DFT results

infinite-layer CaCuO₂, +1.2% isotropic strain within the (001) plane by DFT-LDA -> strain normal to the (001) plane -0.460 %
orthorhombic indium gallium phosphide (In₃GaP₄) (Amm2, #38), shear strain of +1.12% between the [100] and [010] directions by MACE-MPA-0 (machine-learned potential) -> energy relative to the unstrained cell 0.196 meV/atom, shear stress 0.222 GPa
monoclinic magnesium zinc oxide (Mg₂ZnO₃) (C2/m, #12), C2/m ordering, 50% unlike pairs by DFT-LDA -> calculated band gap 2.58 eV
trigonal LiCuHBr (P3m1, #156) by GGA-PBEsol -> lowest optical phonon at the zone centre (negative if imaginary) -131.0 cm⁻¹, mean electronic relative permittivity 7.368